First-principles data

We ran r²SCAN+rVV10 on BaSbO2Cl [Cmcm, orthorhombic] and found that its calculated smallest direct band-gap energy Eg,dir is 3.35 eV.
We ran HSE on AgLuTe2 [P-3m1, trigonal] and found that its calculated energy gap is 1.2 eV.